B3LYP-D4/C-PCM gives the aqueous cleavage of the Si-N bond of Si(NH2)3-NH2 (a cluster model of silicon nitride) by water (helped by NH4⁺) (3 further explicit waters, etchant at 1 mol/L, associative path) (remark: this method missed its lab check; ωB97M-V's Si-N barriers are far below those from measured etch rates) a Gibbs energy rise at 25 °C (between the two points that set ωB97M-V's barrier) of 45.4 kJ/mol.
r²SCAN+rVV10 predicts that Hf(NMe2)4 adsorbed on fluorinated monoclinic HfO2(-111), with 18.3 F per nm² (coverage 0.76 per nm², intact) (remark: the surface is metastable, as it has a lower form; a bond of the surface opens) has a deformation energy of the surface of 2.33 eV, a deformation energy of the adsorbate of 2.29 eV, an interaction energy of the deformed adsorbate and surface of -7.15 eV and a nonlocal dispersion term of the adsorption energy of -0.94 eV.